perovskite SrTiO3 with 3 Hf for Ti in 8 formula units, one quasi-random cell, stress-free, space group P1, pseudocubic axes a ≤ b ≤ c by r2SCAN+rVV10 (remark: not checked against measurements; omits the quantum motion that keeps real SrTiO3 non-polar; includes local shifts around the defects) => mean polar displacement Δ_Ti along a 0.068 angstrom, avg. Ti polar shift ∥ b 0.068 angstrom, mean Ti polar displacement along the c axis 0.041 angstrom